Simulation summary

1. FeRh4 (space group I4/mmm, tetragonal), Co-for-Fe substitution (Co(Fe)), site fraction 1/5: PET-OMat-S (machine-learned potential) (remark: not the ground state) ΔE_sub 0.1 eV
2. Sc4ZrNi2Bi (space group Fmmm, orthorhombic), Pb-for-Bi substitution (Pb(Bi)), site fraction 1/4: r²SCAN+SOC (remark: doubtful: it includes the strain energy of another functional's geometry) ΔE_sub 0.3 eV
3. zircon-type LuVO4, Er-for-Lu substitution (Er(Lu)), site fraction 1/6: PBEsol ΔE_sub 0.5 eV
4. C14 Laves phase Na2Ba (space group P63/mmc, hexagonal), In-for-Na substitution (In(Na)) (site 1 of 2), site fraction 1/24: HSE06 ΔE_sub -0.6 eV